Calculated properties

Crystal, Symmetry, Theory, ħω_p [eV], rms electron group velocity at E_F [×10⁵ m/s], ρ_0λ product [×10⁻¹⁶ Ω m²], "ħω_p,min [eV]", Highest plasma frequency ω_p in any direction [eV], Product of resistivity and electron mean free path along the most favourable axis [×10⁻¹⁶ Ω m²]
CaLaPd₆, "P6̄m2, #187", r2SCAN, 3.65, 4.97, 20.6, 3.53, 3.88, 16.6
Hf₂ZrFeCu₂Al₃, "Amm2, #38", r2SCAN, 1.86, 1.73, 26.9, 1.77, 1.92, 24.2
Sc₃Pd₂Au₃, "P6̄2m, #189", r2SCAN, 3.45, 3.33, 17.0, 3.01, 4.19, 13.9
Rh₅PtZn₆, "Cmmm, #65", r2SCAN, 6.29, 7.15, 9.26, 6.07, 6.62, 8.50
Pt₆Zn₅Ga, "Immm, #71", r2SCAN, 6.95, 11.9, 12.7, 5.94, 8.43, 8.65
Mn₃Pt₇, "C2/m, #12", r2SCAN, 3.29, 3.02, 15.4, 2.89, 3.48, 13.3
LaGaAl₂, "Amm2, #38", r2SCAN, 3.39, 5.45, 25.1, 2.58, 4.58, 14.1
Au₃Ga, "Imm2, #44", r2SCAN, 7.11, 10.6, 10.9, 7.05, 7.16, 9.75
Y₃AgGa₂, "P4/mmm, #123", r2SCAN, 3.16, 3.65, 20.2, 2.69, 3.37, 18.3
YMg₂Pd₃, "P4/mmm, #123", r2SCAN, 6.13, 7.72, 10.7, 5.92, 6.53, 9.30
Y₃Co₂Zn₄, "C2/m, #12", r2SCAN, 2.78, 3.52, 24.2, 1.83, 3.86, 14.1
CaCu₅Ga₇, "Imm2, #44", r2SCAN, 5.33, 7.91, 14.6, 5.19, 5.53, 13.5